Computed values

With RPBE//r2SCAN+rVV10, we obtain for the reaction O-AlMeCl* + H → O-AlCl(CH2)* + H2 (hydrogen abstraction by a radical; following O-H* + AlMe2Cl → O-AlMeCl* + CH4; the grafted Al is bonded to one O and one OH of the surface) on (101) surface of α-cristobalite SiO2 with 4.9 Q³ silanols per nm² (1.63 nm² cell) (remark: not checked against measurements) an E(TS) − E(adsorbed reactants) of 0.16 eV, an ETS relative to the separated reactants of 0.20 eV, a backward activation energy from the adsorbed product complex of 0.36 eV and an overall activation energy (maximum energy increase from any state to any later state, including desorption) of 0.20 eV. Calculations on a W_Hf-H_i pair in monoclinic hafnium dioxide [P21/c] (net spin 0 μB at charge +3 and 1 μB at charge +2) with DD-r2SCAN (remark: the pair isn't bound at some charges; such values missed their lab check) yield a relaxation energy in charge state +3, from the equilibrium geometry of charge state +2 of 0.94 eV, a Huang–Rhys factor in charge state +3, starting from the geometry of charge state +2 of 17, an effective mode energy in charge state +3, one-dimensional +3/+2 configuration coordinate of 48 meV, a relaxation energy in charge state +2, from the equilibrium geometry of charge state +3 of 0.98 eV, a Huang–Rhys factor in charge state +2, starting from the geometry of charge state +3 of 18 and an effective mode energy in charge state +2, one-dimensional +3/+2 configuration coordinate of 47 meV.